According to r2SCAN meta-GGA, GeMgRh (space group Pnma, orthorhombic) has a magnetization M of 0.0 Bohr magnetons per atom.
According to r2SCAN meta-GGA, GaNb$_{4}$ScSi$_{3}$ (space group P2$_{1}$, monoclinic) has a magnetization M of 0.0 Bohr magnetons per atom.
According to r2SCAN meta-GGA, Os$_{2}$TaTi (space group Fm$\bar{3}$m, cubic) has a magnetization M of 0.0 Bohr magnetons per atom.
According to r2SCAN meta-GGA, PRhS (space group Pmn2$_{1}$, orthorhombic) has a magnetization M of 0.0 Bohr magnetons per atom.
At the HSE06 hybrid DFT level, GaInSrTe$_{4}$ (space group I222, orthorhombic) shows a magnetization M of 0.0 Bohr magnetons per atom.
At the DFT (PBEsol) level, K2UZrO6 (space group Fm-3m) shows a magnetization M of 0.0 Bohr magnetons per atom.
At the r2SCAN meta-GGA level, Ag$_{5}$MgZn$_{4}$ (space group C222$_{1}$, orthorhombic) shows a magnetization M of 0.0 Bohr magnetons per atom.
At the rev-vdW-DF2 level, ThOTe (space group P4/nmm) shows a magnetization M of 0.0 Bohr magnetons per atom.
At the r2SCAN meta-GGA level, O$_{6}$PtSr$_{2}$Ti (space group I4/m, tetragonal) shows a magnetization M of 0.0 Bohr magnetons per atom.
At the r2SCAN meta-GGA level, Tm2NiPd3In2 (space group Pn-3m) (remark: 4f moments left out) shows a magnetization M of 0.0 Bohr magnetons per atom.
At the r2SCAN+rVV10 level, Na$_{2}$S$_{4}$SbTl (space group P$\bar{4}$2$_{1}$c, tetragonal) shows a magnetization M of 0.0 Bohr magnetons per atom.
At the r2SCAN meta-GGA level, HfBe5 (space group P6/mmm) shows a magnetization M of 0.0 Bohr magnetons per atom.